Simulation summary

Formula & Symmetry & System & Functional & Electron affinity (EA) [eV] \\
\hline
BGa2N2P & Imm2 & (100) face, t_film = 9.6 Å & GGA-PBEsol & 3.81 \\
InI2 & - & (001) film, about 11 Å thick, with Cl for the outermost I & r²SCAN & 3.97 \\